Relaxed structures from a DFT study of interstitial Cu at the intrinsic stacking fault on (111) in SiC (F-43m)

They can include metastable forms, forms that only their symmetry keeps from distorting, and reference structures, such as a clean host or a free molecule. Many lattices were held, and may come from another functional. Learned potentials proposed many of the starting structures, and made any amorphous part.

A periodic cell with the fault and a point defect at one site (132 C, 1 Cu and 132 Si atoms, charge +1), relaxed in r2SCAN:
265
Lattice="9.2362 -5.3325 0 0 10.6651 0 0 0 27.6685" pbc="T T T"
C 4.618 -2.666 1.876
C 7.697 -2.666 1.876
C 0.001 0 1.876
C 3.079 0 1.876
C 6.158 0 1.876
C 1.54 2.666 1.876
C 4.62 2.667 1.876
C 7.698 2.666 1.876
C 0.001 5.332 1.876
C 3.08 5.332 1.876
C 6.158 5.333 1.876
C 1.54 7.998 1.876
Si 6.157 -3.554 2.496
Si 1.54 -0.889 2.495
Si 4.618 -0.888 2.496
Si 7.697 -0.889 2.496
Si 0.001 1.778 2.495
Si 3.08 1.778 2.496
Si 6.159 1.777 2.496
Si 1.54 4.443 2.496
Si 4.619 4.444 2.497
Si 7.697 4.444 2.495
Si 0.001 7.109 2.496
Si 3.079 7.11 2.496
C 6.155 -3.553 4.385
C 1.54 -0.889 4.385
C 4.617 -0.888 4.387
C 7.697 -0.89 4.387
C 0.001 1.778 4.386
C 3.082 1.779 4.385
C 6.159 1.778 4.387
C 1.541 4.442 4.387
C 4.62 4.445 4.387
C 7.697 4.444 4.385
C 0 7.107 4.385
C 3.078 7.11 4.387
Si 7.695 -4.442 5
Si 3.079 -1.778 5.006
Si 6.155 -1.776 5.006
Si 1.543 0.89 5
Si 4.621 0.89 5.006
Si 7.698 0.886 5.005
Si 0 3.555 5.005
Si 3.082 3.556 5.006
Si 6.158 3.555 5.006
Si 1.54 6.219 5.005
Si 4.616 6.223 5.006
Si 0 8.884 5
C 7.692 -4.441 6.891
C 3.078 -1.777 6.9
C 6.153 -1.775 6.898
C 1.545 0.892 6.891
C 4.623 0.892 6.898
C 7.697 0.884 6.898
C 0 3.555 6.9
C 3.084 3.558 6.898
C 6.158 3.556 6.9
C 1.539 6.216 6.898
C 4.614 6.225 6.898
C 0 8.882 6.891
Si 4.617 -2.665 7.523
Si 7.69 -2.661 7.508
Si 0 0 7.48
Si 3.087 0.004 7.508
Si 6.158 0 7.522
Si 1.547 2.671 7.508
Si 4.619 2.667 7.523
Si 7.696 2.658 7.508
Si 0 5.331 7.523
Si 3.079 5.333 7.522
Si 6.15 5.337 7.508
Si 1.54 7.991 7.508
C 0 0 9.332
C 4.618 -2.666 9.419
C 7.677 -2.647 9.404
C 3.105 0.008 9.405
C 6.158 0 9.416
C 7.69 2.64 9.404
C 1.559 2.686 9.404
C 4.618 2.667 9.419
C 0 5.332 9.419
C 3.079 5.333 9.416
C 6.131 5.341 9.404
C 1.546 7.972 9.404
Si 6.152 -3.552 10.044
Si 1.624 -0.937 9.973
Si 4.633 -0.891 10.048
Si 7.692 -0.874 10.048
Si 3.084 1.781 10.044
Si 6.147 1.767 10.048
Si 0 1.876 9.973
Si 4.603 4.441 10.048
Si 7.612 4.395 9.973
Si 1.544 4.459 10.048
Si 0 7.104 10.044
Si 3.089 7.099 10.048
Cu 9.235 -5.333 11.297
C 6.133 -3.541 11.934
C 4.623 -0.887 11.937
C 7.693 -0.884 11.937
C 3.102 1.792 11.934
C 6.156 1.773 11.937
C 1.543 4.448 11.937
C 4.613 4.446 11.937
C 0 7.083 11.934
C 3.08 7.106 11.937
C 1.603 -0.925 11.965
C 0 1.852 11.964
C 7.632 4.407 11.965
Si 7.614 -4.396 12.645
Si 3.109 -1.795 12.587
Si 6.156 -1.765 12.578
Si 1.622 0.937 12.645
Si 4.629 0.885 12.578
Si 7.687 0.882 12.578
Si 6.126 3.538 12.587
Si 0 3.591 12.587
Si 3.08 3.567 12.578
Si 1.549 6.215 12.578
Si 4.607 6.218 12.578
Si 0 8.793 12.646
C 7.691 -4.44 14.495
C 3.086 -1.781 14.47
C 6.158 -1.777 14.466
C 1.545 0.893 14.495
C 4.618 0.888 14.466
C 7.695 0.89 14.466
C 0 3.564 14.469
C 3.077 3.556 14.466
C 6.15 3.552 14.469
C 1.54 6.223 14.466
C 4.618 6.22 14.466
C 0 8.881 14.495
Si 6.146 -3.548 15.119
Si 1.549 -0.894 15.114
Si 4.621 -0.888 15.108
Si 7.695 -0.886 15.108
Si 0 1.789 15.114
Si 3.09 1.785 15.12
Si 6.156 1.776 15.108
Si 1.541 4.446 15.108
Si 4.615 4.445 15.108
Si 7.687 4.439 15.114
Si 0 7.097 15.119
Si 3.08 7.108 15.108
C 6.154 -3.552 16.997
C 1.541 -0.889 16.994
C 4.619 -0.887 16.992
C 7.696 -0.888 16.992
C 0 1.78 16.994
C 3.082 1.78 16.997
C 6.158 1.778 16.992
C 1.54 4.444 16.992
C 4.617 4.446 16.992
C 7.695 4.443 16.994
C 0 7.107 16.997
C 3.078 7.11 16.992
Si 7.695 -4.443 17.624
Si 3.08 -1.778 17.624
Si 6.157 -1.775 17.626
Si 1.54 0.89 17.624
Si 4.62 0.889 17.626
Si 7.695 0.888 17.626
Si 0 3.557 17.624
Si 3.079 3.558 17.626
Si 6.155 3.555 17.625
Si 1.541 6.22 17.626
Si 4.616 6.222 17.626
Si 0 8.887 17.624
C 7.696 -4.443 19.501
C 3.079 -1.777 19.502
C 6.157 -1.776 19.503
C 1.54 0.89 19.501
C 4.619 0.889 19.503
C 7.696 0.889 19.503
C 0 3.556 19.502
C 3.079 3.556 19.503
C 6.157 3.555 19.502
C 1.54 6.222 19.503
C 4.617 6.222 19.503
C 0 8.888 19.501
Si 4.618 -2.666 20.133
Si 7.697 -2.665 20.132
Si 0 0.001 20.13
Si 3.079 0 20.132
Si 6.157 0.001 20.134
Si 1.539 2.667 20.132
Si 4.618 2.667 20.133
Si 7.696 2.667 20.132
Si 0 5.334 20.133
Si 3.079 5.333 20.134
Si 6.157 5.333 20.132
Si 1.539 7.999 20.132
C 4.619 -2.666 22.013
C 7.697 -2.665 22.013
C 0 0.001 22.012
C 3.079 0.001 22.013
C 6.158 0.001 22.015
C 1.54 2.667 22.013
C 4.618 2.667 22.014
C 7.697 2.667 22.013
C 0 5.334 22.014
C 3.079 5.333 22.015
C 6.158 5.333 22.013
C 1.54 8 22.013
Si 6.158 -3.554 22.64
Si 1.54 -0.888 22.64
Si 4.618 -0.888 22.641
Si 7.698 -0.888 22.641
Si 0 1.778 22.64
Si 3.079 1.778 22.64
Si 6.158 1.779 22.641
Si 1.54 4.444 22.641
Si 4.619 4.444 22.641
Si 7.698 4.445 22.64
Si 0.001 7.111 22.64
Si 3.079 7.111 22.641
C 6.158 -3.555 24.524
C 1.54 -0.888 24.523
C 4.619 -0.888 24.524
C 7.698 -0.888 24.524
C 0.001 1.778 24.523
C 3.079 1.778 24.524
C 6.158 1.778 24.524
C 1.54 4.445 24.524
C 4.619 4.444 24.524
C 7.698 4.445 24.523
C 0.001 7.111 24.524
C 3.08 7.111 24.524
Si 7.698 -4.443 25.148
Si 3.079 -1.777 25.149
Si 6.158 -1.777 25.148
Si 1.54 0.889 25.148
Si 4.619 0.889 25.149
Si 7.698 0.89 25.148
Si 0.001 3.555 25.148
Si 3.079 3.555 25.148
Si 6.158 3.556 25.148
Si 1.54 6.222 25.149
Si 4.619 6.222 25.149
Si 0.001 8.889 25.148
C 7.697 -4.444 27.034
C 3.079 -1.777 27.034
C 6.158 -1.777 27.034
C 1.54 0.889 27.034
C 4.619 0.889 27.034
C 7.698 0.889 27.034
C 0.001 3.555 27.034
C 3.079 3.555 27.034
C 6.158 3.555 27.034
C 1.54 6.222 27.034
C 4.619 6.222 27.034
C 0.001 8.888 27.034
Si 4.619 -2.666 27.657
Si 7.698 -2.666 27.657
Si 0.001 0 27.656
Si 3.079 0 27.657
Si 6.158 0 27.657
Si 1.54 2.666 27.657
Si 4.619 2.666 27.657
Si 7.698 2.667 27.656
Si 0.001 5.333 27.656
Si 3.08 5.333 27.657
Si 6.158 5.333 27.657
Si 1.54 7.999 27.657

A periodic cell with the fault and a point defect at one site (132 C, 1 Cu and 132 Si atoms, charge +1), relaxed in r2SCAN:
265
Lattice="9.2362 -5.3325 0 0 10.6651 0 0 0 27.6685" pbc="T T T"
Si 4.621 -2.664 0.001
Si 7.7 -2.665 0.002
Si 0.002 0.002 0.001
Si 3.081 0.002 0.002
Si 6.161 0.002 0.001
Si 1.542 2.668 0.002
Si 4.62 2.668 0.002
Si 7.699 2.668 0.002
Si 0.003 5.334 0.001
Si 3.081 5.335 0.001
Si 6.159 5.335 0.002
Si 1.542 8.002 0.002
C 4.62 -2.664 1.882
C 7.699 -2.664 1.882
C 0.002 0.002 1.882
C 3.081 0.002 1.882
C 6.16 0.002 1.882
C 1.542 2.668 1.882
C 4.62 2.668 1.883
C 7.699 2.668 1.883
C 0.003 5.335 1.882
C 3.081 5.335 1.882
C 6.159 5.335 1.883
C 1.541 8.001 1.883
Si 6.16 -3.553 2.509
Si 1.541 -0.887 2.509
Si 4.62 -0.886 2.509
Si 7.699 -0.887 2.509
Si 0.002 1.779 2.509
Si 3.081 1.779 2.51
Si 6.16 1.779 2.51
Si 1.542 4.446 2.51
Si 4.62 4.446 2.51
Si 7.699 4.446 2.509
Si 0.002 7.112 2.509
Si 3.081 7.112 2.509
C 6.16 -3.553 4.392
C 1.541 -0.887 4.393
C 4.62 -0.887 4.392
C 7.699 -0.887 4.392
C 0.002 1.779 4.393
C 3.081 1.779 4.393
C 6.159 1.779 4.393
C 1.542 4.446 4.393
C 4.62 4.446 4.393
C 7.699 4.446 4.392
C 0.002 7.112 4.392
C 3.081 7.112 4.392
Si 7.699 -4.442 5.017
Si 3.081 -1.775 5.017
Si 6.16 -1.775 5.017
Si 1.542 0.891 5.018
Si 4.62 0.891 5.018
Si 7.699 0.891 5.017
Si 0.002 3.557 5.017
Si 3.081 3.557 5.018
Si 6.16 3.557 5.017
Si 1.541 6.223 5.017
Si 4.62 6.223 5.017
Si 0.002 8.89 5.017
C 7.699 -4.442 6.903
C 3.081 -1.776 6.903
C 6.16 -1.776 6.903
C 1.542 0.891 6.903
C 4.62 0.891 6.903
C 7.699 0.891 6.903
C 0.002 3.557 6.903
C 3.081 3.557 6.903
C 6.16 3.557 6.903
C 1.542 6.223 6.903
C 4.62 6.223 6.903
C 0.002 8.889 6.903
Si 4.62 -2.665 7.525
Si 7.699 -2.664 7.525
Si 0.002 0.002 7.525
Si 3.081 0.002 7.526
Si 6.16 0.002 7.525
Si 1.542 2.668 7.526
Si 4.62 2.668 7.526
Si 7.699 2.668 7.525
Si 0.002 5.334 7.525
Si 3.081 5.334 7.525
Si 6.16 5.334 7.525
Si 1.542 8.001 7.525
C 4.621 -2.665 9.412
C 7.699 -2.665 9.413
C 0.003 0.002 9.413
C 3.081 0.002 9.414
C 6.16 0.002 9.413
C 1.542 2.668 9.414
C 4.621 2.668 9.414
C 7.7 2.668 9.412
C 0.002 5.334 9.412
C 3.081 5.334 9.413
C 6.16 5.334 9.412
C 1.542 8 9.413
Si 6.16 -3.553 10.033
Si 1.542 -0.888 10.033
Si 4.621 -0.888 10.033
Si 7.699 -0.887 10.032
Si 0.002 1.779 10.033
Si 3.081 1.779 10.034
Si 6.161 1.779 10.033
Si 1.542 4.446 10.033
Si 4.621 4.446 10.033
Si 7.7 4.446 10.032
Si 0.003 7.112 10.033
Si 3.081 7.111 10.032
C 6.16 -3.554 11.922
C 1.541 -0.889 11.922
C 4.621 -0.889 11.922
C 7.699 -0.887 11.922
C 0.001 1.779 11.922
C 3.081 1.779 11.925
C 6.162 1.779 11.922
C 1.541 4.446 11.922
C 4.622 4.446 11.922
C 7.7 4.445 11.922
C 0.002 7.111 11.922
C 3.081 7.111 11.922
Si 7.698 -4.443 12.547
Si 3.082 -1.778 12.545
Si 6.162 -1.777 12.546
Si 1.539 0.888 12.543
Si 4.624 0.888 12.543
Si 7.701 0.889 12.546
Si 0.001 3.557 12.545
Si 3.081 3.56 12.543
Si 6.161 3.557 12.545
Si 1.542 6.225 12.546
Si 4.621 6.225 12.546
Si 0.001 8.888 12.547
C 7.697 -4.444 14.443
C 3.082 -1.779 14.441
C 6.163 -1.778 14.443
C 1.537 0.888 14.44
C 4.626 0.888 14.44
C 7.703 0.889 14.443
C 0 3.558 14.441
C 3.082 3.563 14.44
C 6.164 3.558 14.441
C 1.542 6.226 14.443
C 4.622 6.226 14.443
C 0.001 8.887 14.443
Si 3.082 1.779 15.031
Si 6.161 -3.553 15.07
Si 9.231 -3.55 15.056
Si 4.623 -0.896 15.056
Si 7.699 -0.886 15.07
Si 6.169 1.783 15.056
Si 7.702 4.446 15.07
Si 1.536 4.451 15.056
Si 4.628 4.451 15.056
Si 0.003 7.112 15.07
Si 3.082 7.11 15.07
Si 1.541 9.769 15.056
C 3.082 1.78 16.896
C 6.161 -3.553 16.969
C 9.214 -3.546 16.956
C 4.628 -0.913 16.956
C 7.7 -0.887 16.97
C 6.187 1.787 16.956
C 7.701 4.446 16.97
C 1.524 4.465 16.956
C 4.641 4.465 16.956
C 0.003 7.112 16.969
C 3.082 7.112 16.97
C 1.536 9.752 16.956
Si 1.46 0.843 17.526
Si 4.704 0.844 17.526
Si 3.083 3.652 17.526
Si 6.171 -1.786 17.599
Si 9.235 -1.773 17.595
Si 7.715 0.887 17.599
Si 9.23 3.546 17.599
Si 6.166 3.56 17.595
Si 1.539 6.238 17.599
Si 4.626 6.237 17.599
Si 7.686 6.22 17.599
Si 3.082 8.884 17.595
Cu 3.081 1.779 18.874
C 7.694 -4.441 19.488
C 6.163 -1.781 19.488
C 9.214 -1.761 19.485
C 1.475 0.852 19.515
C 4.689 0.852 19.515
C 7.706 0.892 19.488
C 3.082 3.635 19.515
C 6.186 3.572 19.485
C 1.539 6.228 19.488
C 4.625 6.228 19.488
C 0.001 8.884 19.488
C 3.082 8.86 19.485
Si 4.632 -2.671 20.125
Si 7.689 -2.67 20.125
Si 6.193 -0.017 20.137
Si 7.711 2.663 20.125
Si 0.002 5.347 20.125
Si 6.161 5.347 20.125
Si 9.207 5.316 20.137
Si 3.082 5.372 20.137
Si 1.533 7.994 20.125
Si 3.082 -0.097 20.193
Si 1.456 2.718 20.193
Si 4.708 2.718 20.193
C 4.623 -2.663 22.009
C 7.7 -2.666 22.009
C 3.082 -0.006 22.039
C 6.168 -0.002 22.017
C 1.536 2.672 22.039
C 4.628 2.673 22.039
C 7.7 2.667 22.009
C 0.005 5.335 22.009
C 3.082 5.343 22.016
C 6.159 5.335 22.009
C 9.232 5.33 22.017
C 1.541 8.002 22.009
Si 6.161 -3.553 22.645
Si 7.706 -0.89 22.649
Si 7.694 4.443 22.649
Si 0.003 7.112 22.645
Si 3.082 7.119 22.649
Si 9.228 -3.56 22.657
Si 4.633 -0.893 22.657
Si 3.082 1.78 22.652
Si 6.172 1.773 22.657
Si 1.543 4.459 22.657
Si 4.621 4.459 22.657
Si 1.531 9.772 22.657
C 6.161 -3.553 24.526
C 1.539 -0.888 24.532
C 4.624 -0.888 24.532
C 7.703 -0.888 24.528
C 0 1.778 24.532
C 3.082 1.78 24.528
C 6.163 1.778 24.532
C 1.543 4.449 24.532
C 4.621 4.449 24.532
C 7.697 4.444 24.528
C 0.003 7.112 24.526
C 3.082 7.116 24.528
Si 7.697 -4.443 25.161
Si 3.082 -1.775 25.162
Si 6.163 -1.776 25.161
Si 1.541 0.89 25.161
Si 4.622 0.89 25.161
Si 7.703 0.889 25.161
Si 0.004 3.557 25.162
Si 3.082 3.559 25.161
Si 6.16 3.557 25.162
Si 1.543 6.227 25.161
Si 4.621 6.227 25.161
Si 0 8.888 25.161
C 7.698 -4.442 27.04
C 3.081 -1.775 27.04
C 6.161 -1.776 27.04
C 1.542 0.891 27.04
C 4.621 0.891 27.04
C 7.7 0.89 27.04
C 0.003 3.557 27.041
C 3.081 3.557 27.04
C 6.159 3.557 27.041
C 1.542 6.225 27.04
C 4.621 6.225 27.04
C 0.001 8.889 27.04
